Ta$_{2}$RuAl in #71 by r2SCAN -> intrinsic resistivity at 300 K 24.7 micro-ohm cm
RuNi$_{2}$Cu in #187 by r2SCAN -> intrinsic resistivity at 300 K 9.8 micro-ohm cm
YAlC in #63 by r2SCAN -> intrinsic resistivity at 300 K 22.2 micro-ohm cm
MgTiNi4 in F-43m, on the lattice of MgHfNi4 by r2SCAN -> intrinsic resistivity at 300 K 36.2 micro-ohm cm
LiRhIn2 in Fm-3m by PBEsol (remark: doubtful: two programs disagree under PBEsol) -> intrinsic resistivity at 300 K 8.4 micro-ohm cm
Rh2PtCuAl4 in C222 by PBEsol -> intrinsic resistivity at 300 K 13.3 micro-ohm cm
ScZrW$_{4}$ in #216 by PBEsol -> intrinsic resistivity at 300 K 18.4 micro-ohm cm
SrAuSi in #51 by r2SCAN -> intrinsic resistivity at 300 K 19.8 micro-ohm cm
Ti3Ge in Cmcm by r2SCAN -> intrinsic resistivity at 300 K 54.6 micro-ohm cm
ScPdCu in Cmcm by PBEsol -> intrinsic resistivity at 300 K 17.9 micro-ohm cm
WTaMo$_{4}$ in #65 by PBEsol -> intrinsic resistivity at 300 K 5.6 micro-ohm cm
CdTiTa in #129 by PBEsol -> intrinsic resistivity at 300 K 31.4 micro-ohm cm
NbTiMo$_{4}$ in #65 by r2SCAN -> intrinsic resistivity at 300 K 6.6 micro-ohm cm
Hf$_{2}$ZrN in #71, at the lattice parameters of Hf$_{2}$TiN by PBEsol -> intrinsic resistivity at 300 K 28.7 micro-ohm cm
ScZrCo4 in F-43m by r2SCAN -> intrinsic resistivity at 300 K 38.0 micro-ohm cm
CaAgZn$_{2}$Al in #44, at the lattice parameters of SrAgZn$_{2}$Al by PBEsol -> intrinsic resistivity at 300 K 17.7 micro-ohm cm
Ru$_{2}$Rh in #194 by r2SCAN -> intrinsic resistivity at 300 K 8.9 micro-ohm cm
NbTaMo$_{4}$ in #156 by PBEsol -> intrinsic resistivity at 300 K 4.8 micro-ohm cm
hcp elemental cadmium, under 3 GPa by r2SCAN -> intrinsic resistivity at 300 K 8.8 micro-ohm cm; vs expt.: Cd (hexagonal, P63/mmc) at ambient pressure: resistivity 7.7 μΩ cm
Hf$_{2}$Ti$_{2}$CN$_{3}$ in #47, at the lattice parameters of Hf$_{2}$Zr$_{2}$CN$_{3}$ by PBEsol -> intrinsic resistivity at 300 K 27.5 micro-ohm cm
YNiSi in #129 by r2SCAN -> intrinsic resistivity at 300 K 76.0 micro-ohm cm
ScHfN$_{2}$ in #166 by PBEsol -> intrinsic resistivity at 300 K 9.9 micro-ohm cm
Ti$_{2}$InAlC in #123, at the lattice parameters of Sc$_{2}$InAlC by PBEsol -> intrinsic resistivity at 300 K 82.3 micro-ohm cm
BaAuSi in Pmma, on the lattice of SrAuSi by PBEsol -> intrinsic resistivity at 300 K 26.5 micro-ohm cm